Simulation summary

Task: estimate the r2SCAN+rVV10 result for the I4̄2d AgGaSe₂(101)/I4/mmm Ba₂ZnN₂(110) interface.
Answer: work of separation 1.37 J/m², shortest distance across 1.90 Å and interface dipole 2.68 eV

Q: What does r2SCAN+rVV10 give for the Im3̄m V(110)/F4̄3m HoNiSb(110) interface (remark: this method failed a lab check: work of separation)?
A: The work of separation is 3.16 J/m².

Q: What does r2SCAN+rVV10 give for the Fm3̄m Al(111)/C2/c Bi₂Se₃O₁₀(110) interface (remark: this method failed a lab check: work of separation)?
A: The work of separation is 2.55 J/m².

Q: What does r2SCAN+rVV10 give for P-3m1 PtSe2(0001) on Fd-3m ZrMo2(111)?
A: The work of separation is 2.60 J/m², the shortest distance across is 2.53 Å and the contact potential is 2.02 eV.

Q: What does r2SCAN+rVV10 give for the P6₃/mmc Os(0001)/Fm3̄m BaSe(100) interface (remark: this method failed a lab check: work of separation)?
A: The work of separation is 1.14 J/m².

Task: estimate the r2SCAN+rVV10 result for bilayer AlTe (remark: this method failed a lab check: work of separation).
Answer: work of separation 0.218 J/m²

Task: estimate the r2SCAN+rVV10 result for the Cmcm YBO₃(100)/P4₂/mnm TiO₂(110) interface.
Answer: work of separation 1.34 J/m², shortest distance across 1.83 Å and interface dipole -1.25 eV

Task: estimate the r2SCAN+rVV10 result for the C2/c BiO₂(100)/P6₃mc AlN(112̄0) interface.
Answer: work of separation 1.43 J/m², shortest distance across 1.73 Å and interface dipole -1.25 eV

Task: estimate the r2SCAN+rVV10 result for P41212 TeO2(110) on Fd-3m Si(111).
Answer: work of separation 2.21 J/m², shortest distance across 1.67 Å and interface dipole -0.929 eV

Q: What does r2SCAN+rVV10 give for the P6₄22 TaSi₂(101̄1)/R3̄m Sr₂NI(112̄0) interface, lattice match 3 (remark: this method failed a lab check: work of separation)?
A: The work of separation is 1.42 J/m².

Task: estimate the r2SCAN+rVV10 result for the Ti-ended tetragonal perovskite-type PbTiO₃(100)–Os(0001) interface (remark: this method failed a lab check: a work of adhesion's change between two substrates).
Answer: work of separation 1.92 J/m², work of adhesion (at most twice the metal's surface energy) 1.92 J/m² and contact angle 118 degrees

Q: What does r2SCAN+rVV10 give for the P6₃/mmc MoSe₂(0001)/Pnma GdScO₃(110) interface?
A: The work of separation is 0.411 J/m², the shortest distance across is 3.08 Å and the interface dipole is 0.341 eV.

Q: What does r2SCAN+rVV10 give for the F4̄3m BeS(110)/F4̄3m BAs(110) interface?
A: The work of separation is 2.14 J/m², the shortest distance across is 1.97 Å and the interface dipole is -0.948 eV.

Task: estimate the r2SCAN+rVV10 result for P4/mmm CoPt(101) on Pm-3m LaZn(111).
Answer: work of separation 3.20 J/m², shortest distance across 2.30 Å and contact potential 2.63 eV

Task: estimate the r2SCAN+rVV10 result for the P6₃/mmc Mg(101̄0)/Pnma YFeO₃(110) interface (remark: this method failed a lab check: work of separation).
Answer: work of separation 2.28 J/m²

Task: estimate the r2SCAN+rVV10 result for Pnnm InS(010) on F-43m GaAs(110).
Answer: work of separation 1.04 J/m², shortest distance across 2.27 Å and interface dipole 1.23 eV